Calculated properties

an O vacancy with added H near the interface of amorphous ZrO2 on amorphous Al2O3, 0.9 Å into the amorphous Al2O3 from interface 1 by r2SCAN (remark: one site in one model; the passivant doesn't stay bonded at the defect; a nearby site is lower; a lower state of another sort isn't counted; includes a wider rearrangement of the stack; its depth differs with its charge; the same calculation in HSE06 missed its lab check) → transition level above valence band of amorphous ZrO2 (+3/+1) 2.11 eV